{"compound": "LaYCu2Si2", "space_group": "P-3m1", "method": "r2SCAN+D3(BJ)+SOC", "theoretical VBM–CBM gap [eV]": 0.00}
{"compound": "trigonal GaAl2As2Sb", "space_group": "P3m1, No. 156", "method": "HSE", "effective mass of electrons [m_0]": 0.08}
{"compound": "VPd", "space_group": "P4/nmm", "method": "HSE", "remark": "doubtful: the run may have ended in a false, metastable or unconverged electronic or spin state", "highest Γ-point phonon frequency of the simulation cell [cm⁻¹]": 258.7}
{"compound": "monoclinic Sn5GeSiC3", "space_group": "Cm, No. 8", "method": "PET-MAD-S 1.6 (machine-learned potential)", "G_Hill [GPa]": 48.13, "VRH-averaged elastic modulus E [GPa]": 122.1, "highest Γ-point phonon frequency of the simulation cell [cm⁻¹]": 588.5, "ΔE_mix vs. Imm2 Sn5GeSi4 and Imm2 Sn5GeC4 [meV/atom]": 82.91, "Poisson's ratio (Voigt–Reuss–Hill average)": 0.269, "HV (empirical estimate) [GPa]": 7.267}
{"compound": "cubic TiTaWRh", "space_group": "F-43m, No. 216", "method": "HSE", "remark": "doubtful", "mean density of states in a window of roughly ±0.2 eV centred on EF [states/eV per atom]": 0.271}
{"compound": "trigonal OsPt2", "space_group": "P-3m1, No. 164", "method": "GGA-PBEsol", "lowest zone-center optical phonon frequency (negative if imaginary) [cm⁻¹]": 80.15, "basal-plane resistivity due to electron-phonon scattering at 300 K [micro-ohm cm]": 10.13, "ρc (phonon-limited, 300 K) [micro-ohm cm]": 14.03, "electron-phonon coupling constant λ": 0.589, "electronic mean free path at T = 300 K [nm]": 5.449}
{"compound": "Mo3Rh2Co", "space_group": "P-6m2", "system": "at 8 GPa", "method": "HSE", "remark": "doubtful: the run may have ended in a false, metastable or unconverged electronic or spin state; without LO-TO splitting", "ω_max(Γ) [cm⁻¹]": 382}
{"compound": "rock-salt MgSe", "space_group": "Fm-3m", "system": "-2% biaxial strain in the (001) plane", "method": "SCAN0", "theoretical lowest direct band-gap energy E_dir [eV]": 4.850, "observed": "unstrained MgSe (zinc blende, F-43m): band gap = 4.05 eV (300 K)"}
{"compound": "Pb4HgSe3Te2", "space_group": "R3m", "method": "HSE", "remark": "doubtful: the cells may differ in a second way, such as a distortion that only some of them made, so their differences needn't come from the stated change", "theoretical lowest direct band-gap energy E_dir [eV]": 1.058}
{"compound": "BaRhAsO6", "space_group": "P312", "system": "on the lattice of BaRhSbO6", "method": "HSE", "theoretical VBM–CBM gap [eV]": 1.56}
{"compound": "tetragonal GdSnN", "space_group": "P4/nmm, No. 129", "system": "at 1 GPa", "method": "GGA-PBEsol", "lowest zone-center optical phonon frequency (negative if imaginary) [cm⁻¹]": 40.53}
{"compound": "tetragonal HfTiTaSn", "space_group": "P4mm, No. 99", "method": "r²SCAN", "crystallographic density Dx [g/cm³]": 11.25, "⟨dNN⟩ [Å]": 2.899, "unit-cell edge length a [Å]": 3.502, "lattice parameter c [Å]": 6.331, "⟨d⟩ from the Ta site to its 14 NNs [Å]": 3.109}
{"compound": "tetragonal LiNaMoO4", "space_group": "I-4, No. 82", "method": "BEEF-vdW", "remark": "doubtful", "harmonic mean of the directional hole effective masses [m_0]": 7.003}
{"compound": "CaNiCuSi2", "space_group": "I-4m2", "method": "PET-OMat-S (machine-learned potential)", "volume [Å3/atom]": 15.8}
{"compound": "InGaPSb", "space_group": "Pmm2", "method": "GW (G₀W₀@r2SCAN)", "theoretical VBM–CBM gap [eV]": 0.58}
{"compound": "tetragonal Ag3CuAl4", "space_group": "P4/mmm, No. 123", "method": "HSE", "volume [Å3/atom]": 16.0}